Task: estimate the rev-vdW-DF2 result for the band of the Mo-O stretch of O bonded to Mo and two Zr (one mode per cell) at the reacting site after the step MoO2Cl2 → MoO2Cl* + Cl* on bare monoclinic ZrO₂ (1̄11) slab (1.3 nm² supercell) (remark: the product may have lower forms).
Answer: mean length of the bonds involved in the stretch 1.848 Å

Task: estimate the PBEsol result for the band of the Si-Cl stretch of Cl bonded to Si (one mode per cell) at the reacting site after the step SiH3Cl(g) → SiH2Cl* + H* (at the two atoms of one dimer (bare Si and bare Ge)) on bare Si(001) slab with the (2×1) reconstruction (2.4 nm² supercell) (remark: the product may have lower forms).
Answer: mean length of the bonds involved in the stretch 2.076 Å

Q: What does rev-vdW-DF2 give for the band of the symmetric Al-C stretch of CH3 bonded to Al (3 modes per cell) at the reacting site after the step O-SiMe3* + Al2Me6 → O-Al2Me5* + SiMe4 (earlier: SiMe3(NMe2) binds at O-H and loses NMe2 as HNMe2) on hydroxyl-covered (0001) face of alpha-Al₂O₃ with 15.3 bridged OH groups/nm² (1.4 nm² supercell) (remark: the product may have lower forms)?
A: The mean length of the bonds involved in the stretch is 1.993 Å.

Q: What does rev-vdW-DF2 give for the band of the Si-O stretch of OH bonded to Si (mixed with the bend of OH bonded to Si; motion of the slab's own bonds; 6 modes per cell) at the reacting site before the step O-H* + Mo(NMe2)4 → O-Mo(NMe2)3* + HNMe2 on α-cristobalite SiO2(101) with 4.9 single silanols per nm² (1.6 nm² cell)?
A: The mean length of the bonds involved in the stretch is 1.645 Å.

Task: estimate the r2SCAN+rVV10 result for the band of the Ga-O stretch of OH bonded to Ga (one mode per cell) at the reacting site before the step O-H* + SiH3(NiPr2) → O-SiH3* + HNiPr2 on a-InGaZnO₄ with 6.9 surface OH sites per nm² (1.2 nm² supercell) (remark: one small patch, and a learned potential made the glass).
Answer: mean length of the bonds involved in the stretch 1.789 Å and longitudinal Cartesian force constant between the bonded atoms 19.9 eV/Å²

Q: What does r2SCAN+rVV10 give for the band of the antisymmetric Si-C stretch of CH3 bonded to Si (mixed with the rock of CH3 bonded to Si; skeletal bend at Si bonded to two C and two N; the higher in wavenumber of 2 such; one mode per cell) at the reacting site after the step N-H* + SiMe2(NMe2)2 → N-SiMe2(NMe2)* + HNMe2 on β-phase Si₃N₄ (0001) surface with areal densities of 6.0 NH₂/nm² and 6.0 NH/nm² (1.5 nm² supercell) (remark: the product may have lower forms)?
A: The mean length of the bonds involved in the stretch is 1.870 Å, the longitudinal Cartesian force constant between the bonded atoms is 14.4 eV/Å² and the relative contribution of the named vibration to the band is 40 %.

Task: estimate the rev-vdW-DF2 result for the band of the C-H stretch of CH3 bonded to C (the higher in wavenumber of 2 such; one mode per cell) at the reacting site after the step Pt(MeCp)Me3 → Pt(MeCp)Me2* + Me* on bare Ir(111) surface (1.0 nm² supercell) (remark: other bonds also changed, which the equation doesn't show; the product may have lower forms).
Answer: mean length of the bonds involved in the stretch 1.102 Å

Q: What does PBEsol give for the band of the Ru-C stretch of CH bonded to two C and Ru (mixed with the skeletal bend at CH bonded to two C and Ru; the lower in wavenumber of 2 such; 2 modes per cell) at the reacting site after the step RuCp2 → Ru(C5H5)* + C5H5* on bare Ru(0001) surface (1.0 nm² supercell) (remark: the product may have lower forms)?
A: The mean length of the bonds involved in the stretch is 2.250 Å.

Q: What does PBEsol give for the band of the C-C stretch of CH bonded to two C (the 2nd highest in wavenumber of 4 such; one mode per cell) at the reacting site after the step aniline → NHPh* + H* (aniline dissociates at a bond to H) on bare Co(0001) surface (0.8 nm² supercell) (remark: the product may have lower forms)?
A: The mean length of the bonds involved in the stretch is 1.445 Å.

Q: What does r2SCAN+rVV10 give for the band of the antisymmetric Ru-Al stretch of Al bonded to eight Al and Ru (mixed with the motion of the slab's own bonds; one mode per cell) at the reacting site after the step RuCp2 → Ru(C5H5)* + C5H5* on bare Al(111) surface (1.1 nm² supercell) (remark: the product may have lower forms)?
A: The mean length of the bonds involved in the stretch is 2.368 Å and the longitudinal Cartesian force constant between the bonded atoms is 7.4 eV/Å².